Calculated properties

With HSE06 on r²SCAN geometries, we obtain for an In atom (bonded to 5 O and 1 H; to 6 O without the defect; 2.07 Å from the defect) at an O vacancy holding two H (charge +2; as one H on metal and a hydroxyl; the missing O was bonded to 2 In and 2 Zn; nearest metals Zn at 1.9 Å, In at 2.2 Å, In at 2.2 Å, Zn at 2.6 Å and Zn at 3.5 Å) in amorphous In-Ga-Zn-O (In:Ga:Zn = 2:1:1) (remark: such values missed their lab check, which had only other elements; a learned potential made the glass) a ¹¹⁵In C_Q of -261 MHz.

Calculations on an In atom (with a share of the trapped electrons; neighbours O at 2.12, 2.15 and 2.16 Å; nearest metal Zn at 3.12 Å; 3.01 Å from the defect) at interstitial H (charge -1; as a hydroxyl; nearest metals Zn at 2.6 Å, In at 2.7 Å, In at 2.8 Å, Zn at 2.9 Å and Zn at 2.9 Å) in amorphous In-Zn oxide (In:Zn = 1:3) with DFT-r2SCAN (remark: such values missed their lab check, which had only other elements; a learned potential made the glass; it may ionize in a larger cell; metals trap two of the electrons, and in HSE06 such forms are almost never as stable as charge +1) yield a ¹¹⁵In C_Q of 240 MHz and an EFG asymmetry parameter η of 0.64.

With HSE06 on r²SCAN geometries, we obtain for an In atom (bonded to 6 O; 2.95 Å from the defect) at interstitial H (charge -1; as a hydroxyl; nearest metals Zn at 2.3 Å, Ga at 2.4 Å, Zn at 2.9 Å, In at 2.9 Å and Ga at 3.0 Å) in amorphous In-Ga-Zn-O (In:Ga:Zn = 1:2:1) (remark: such values missed their lab check, which had only other elements; a learned potential made the glass; metals trap two of the electrons, and in HSE06 such forms are almost never as stable as charge +1; includes a lasting rearrangement of the glass) a ¹¹⁵In C_Q of -173 MHz.

Calculations on an In atom (with a share of the trapped electrons; neighbours O at 2.13, 2.25, 2.28 and 2.32 Å; nearest metal Zn at 2.62 Å; 4.24 Å from the defect) at interstitial H (charge -1; as a hydroxyl; nearest metals Zn at 2.5 Å, Zn at 2.5 Å, Zn at 2.6 Å, Zn at 2.6 Å and In at 2.7 Å) in indium zinc oxide (amorphous, 1 In per 2 Zn) with LAK on r²SCAN geometries (remark: such values missed their lab check, which had only other elements; a learned potential made the glass; it may ionize in a larger cell; metals trap two of the electrons, and in HSE06 such forms are almost never as stable as charge +1) yield a ¹¹⁵In C_Q of -365 MHz and an EFG asymmetry parameter η of 0.19.